| Compound | Symmetry | Case | Functional | Result |
|---|---|---|---|---|
| WS2 | - | sheet | DFT (PBE) | avg. NN distance rNN 2.420 Å; thickness d from the bottommost to the topmost atom 3.145 Å; lattice parameter along the a axis 3.186 Å; mean S-site bond distance (CN = 3) 2.420 Å |
| W2S3Se | - | nanosheet, uniaxial Δa/a0 = +3% at fixed transverse dimensions, with a the shortest lattice vector | DFT (LDA) | avg. NN distance rNN 2.399 Å; thickness d from the bottommost to the topmost atom 3.236 Å; shortest S–neighbor distance in the first coordination shell 2.372 Å; longest S–neighbour distance in the first coordination sphere 2.406 Å |
| TiV2NbO8 | No. 65 | under biaxial strain of +2.4% in the (100) plane, other dimensions fixed | DFT (r2SCAN) | avg. NN distance rNN 1.976 Å; shortest Ti–neighbor distance in the first coordination shell 1.966 Å; longest Ti–neighbour distance in the first coordination sphere 1.991 Å |
| AsGaSe2Te | No. 160 | same cell size and shape as InGaSe2Te | PBE+D3(BJ) | avg. NN distance rNN 2.717 Å; mean As-site bond distance (CN = 6) 2.758 Å |
| GeSi2N4 | No. 6 | strained +3% in shear between [010] and [100] | DFT (PBE) | avg. NN distance rNN 1.763 Å; shortest N–neighbor distance in the first coordination shell 1.726 Å; longest N–neighbour distance in the first coordination sphere 1.850 Å |
| CoNiGeSi | No. 31 | same cell size and shape as NiPtGeSi | DFT (PBEsol) | avg. NN distance rNN 2.361 Å; mean Co-site bond distance (CN = 10) 2.612 Å |
| Sb2SeTe2 | - | nanosheet, biaxially strained in plane by +0.5% | DFT (PBE) | avg. NN distance rNN 2.980 Å; thickness d from the bottommost to the topmost atom 7.248 Å; shortest Se–neighbor distance in the first coordination shell 2.845 Å; longest Se–neighbour distance in the first coordination sphere 2.845 Å |
| Cu12Sn3Sb | No. 25 | under biaxial strain of +1.5% in the (001) plane, other dimensions fixed | DFT (r2SCAN) | avg. NN distance rNN 2.633 Å; shortest Cu–neighbor distance in the first coordination shell 2.589 Å; longest Cu–neighbour distance in the first coordination sphere 3.059 Å |
| Fe5Ni2 | No. 12 | under biaxial strain of +2.4% in the (001) plane, other dimensions fixed | DFT (PBE) | avg. NN distance rNN 2.470 Å; shortest Fe–neighbor distance in the first coordination shell 2.470 Å; longest Fe–neighbour distance in the first coordination sphere 3.054 Å |
| PbSrTi2O6 | No. 99 | same cell size and shape as BaSrTi2O6 | DFT (PBE) | avg. NN distance rNN 2.052 Å; mean Pb-site bond distance (CN = 12) 2.864 Å |
| Sr2In2SnPb | P3m1 | on the lattice of Sr2In2GaPb | DFT (PBE) | avg. NN distance rNN 3.072 Å; mean Sn-site bond distance (CN = 3) 2.916 Å |
| NiMgZn2 | No. 123 | same cell size and shape as NiHgZn2 | DFT (PBE) | avg. NN distance rNN 2.638 Å; mean Mg-site bond distance (CN = 12) 3.000 Å |
| Ba4As2O | No. 139 | same cell size and shape as Ba4Sb2O | DFT (PBEsol) | avg. NN distance rNN 3.012 Å; mean As-site bond distance (CN = 9) 3.658 Å |
| TaWMo4P6 | No. 25 | under biaxial strain of +1.6% in the (010) plane, other dimensions fixed | DFT (PBEsol) | avg. NN distance rNN 2.466 Å; shortest P–neighbor distance in the first coordination shell 2.458 Å; longest P–neighbour distance in the first coordination sphere 2.513 Å |
| hcp aluminum | No. 194 | strained +3% in shear between [1-100] and [11-20] | DFT (PBEsol) | avg. NN distance rNN 2.804 Å; shortest Al–neighbor distance in the first coordination shell 2.804 Å; longest Al–neighbour distance in the first coordination sphere 2.877 Å |
| In2PBr | No. 187 | same cell size and shape as In2PCl | rev-vdW-DF2 | avg. NN distance rNN 2.724 Å; mean Br-site bond distance (CN = 3) 2.960 Å |